With PBEsol, we obtain for Ag3Au5Sn (Imm2) an E_f of -0.1 eV atom⁻¹. Calculations on a gold substitutional on silver in Ca2Ag (I4/mmm) (substitution level 1/9) with PBEsol yield a substitutional energy of -1.0 eV. Calculations on a neutral tantalum-on-niobium antisite in Ta2NbN3 (Amm2) (30-atom supercell) with r2SCAN yield a DOS near E_F (about ±0.4 eV) of 0.059 states/eV per atom. With HSE12s, we obtain for the (11-20) surface of SrGeTeO6 (P312) (7.6 Å film) a theoretical E_gap of 3.8 eV. With PBEsol, we obtain for ordered Mg0.2Zn0.8Rh (P4/mmm) (remark: without LO-TO splitting) an ω_max(Γ) of 310 cm⁻¹. With PBEsol, we obtain for a chlorine substitutional on nitrogen (site 2 of 2) in Al8C3N4 (R-3m) (substitution level 1/12) a DOS near E_F (about ±0.4 eV) of 0.131 states/eV per atom. Calculations on a neutral H interstitial in CaPt2Zn (C2/m) (36-atom cell) with HSE06 yield a DOS near E_F (about ±0.4 eV) of 0.266 states/eV per atom. With HSE06, we obtain for a boron substitutional on silicon (site 1 of 7) in SnSi13 (Imm2) (substitution level 1/26) (remark: doubtful: it includes the strain energy of another functional's geometry) a substitutional energy of 1.2 eV. With r²SCANh, we obtain for KGaPH (P3m1) a theoretical widest band gap in the vicinity of the Fermi level of 2.883 eV and a theoretical HOMO-LUMO gap of 2.883 eV. With r2SCAN, we obtain for a neutral yttrium-on-barium antisite in Ba2YHfO6 (Fm-3m) (40-atom supercell) a DOS near E_F (about ±0.4 eV) of 0.710 states/eV per atom. Calculations on Pb substituting for Ga in GaAl2B2As5 (R3m) (1 in 4) with DD-PBE0 yield a theoretical widest band gap in the vicinity of the Fermi level of 0.211 eV and a theoretical HOMO-LUMO gap of 0.000 eV. Calculations on the WMnFeAl(110) surface (F-43m) (thickness t = 10.3 Å) with PBEsol yield a total magnetic moment per atom of 0.3 μ_B/atom.